First-principles data

Task: estimate the DFT (PBEsol) result for TiSiN2O (space group Cc) (-0.5% uniaxial strain along [001]).
Answer: theoretical lowest direct band-gap energy E_dir 2.522 eV